DFT results

Crystal  Symmetry  System  Method  Remark  Result
α-SnS  Pnma  interstitial S, in the growth that favours it most  r²SCAN+rVV10 with HSE06 band edges  further charges may be stable  formation energy with Fermi level in mid gap 2.20 eV
Ag$_{2}$SO$_{3}$ (001)  P2$_{1}$/c, #14  O termination above Ag  r2SCAN meta-GGA  -  tensile surface stress averaged over directions -0.6 N/m
Ca2SiS4  Pnma  (121) surface, ending in S over 2 S, from the bulk band edges  HSE06 hybrid DFT  -  electron affinity 2.7 eV
SrBa$_{2}$O$_{3}$ (10-10)  P-3m1, #164  BaO termination above SrO, from the bulk band edges  HSE06 hybrid DFT  -  electron affinity 0.4 eV
α-Al2O3  R-3c  Cl on O's site next to N on O's site  HSE06 hybrid DFT  the host may rearrange around Cl_O–N_O(-2); at or just beyond a band edge in HSE06  transition level above valence band (0/-2) 8.14 eV; transition level below conduction band (0/-2) -0.03 eV
Ag$_{3}$CsSe$_{2}$ (20-1)  C2/m, #12  Ag termination above AgSe  r²SCAN+rVV10  -  calculated gap at face 0.10 eV
alpha-Sr$_{3}$P$_{2}$O$_{8}$  -  $\mathrm{V_{O}}$, 18h position, fractional coordinates 0.16, 0.84, 0.57  r²SCAN with HSE06 band edges  further charges may be stable  zero phonon line (electron capture at charge +2) 3.97 eV; relaxation energy (electron capture at charge +2) 3.04 eV; mean phonon energy (electron capture at charge +2) 24 meV; lower bound on the Huang Rhys factor (electron capture at charge +2) 126.0; classical barrier to nonradiative capture (electron capture at charge +2) 0.07 eV
GdTi$_{x}$Ga$_{1-x}$O$_{3}$ (x = 0.125)  Pnma, #62  random mixed crystal  r²SCAN+U  -  energy of formation -3.1 eV per atom